H interstitial near the m-ZrO₂(001)/a-SiO₂ interface, in monoclinic ZrO₂, 4.7 Å from interface 1, bonded to 1 O in the +1 charge state and to 3 Zr in the -1 charge state by TASK (remark: one site in one model; shallow levels aren't counted) → stable charge state with the Fermi level at the VBM of monoclinic ZrO₂ 1 e, most stable charge state with the Fermi level at the conduction-band minimum of monoclinic ZrO₂ -1 e